DFT results

| formula | symmetry | case | theory | remark | hole mass (harmonic mean over directions) [m_e] |
|---|---|---|---|---|---|
| rock-salt lithium bromide | No. 225 | at 1.5 GPa | DFT (PBEsol) | doubtful | 0.828 |